First-principles data

Crystal	System	Theory	Remark	Gibbs free energy of activation ΔG‡ at 25 °C for the greatest climb from the reactants or any previously reached minimum [kJ/mol]	per-bond log10 TST rate (rate in s⁻¹) for 1 M etchant at T = 25 °C
the aqueous cleavage of the Si-N bond of Si(NHSiH3)2(OH)-NHSiH3 (a cluster model of silicon nitride) by HO2⁻ (keeping its O-O bond)	3 further explicit waters, etchant at 1 mol/L, associative path	r²SCAN-D4/SMD//B3LYP-D4	this method missed its lab check; ωB97M-V's Si-N barriers are far below those from measured etch rates	47.0	4.6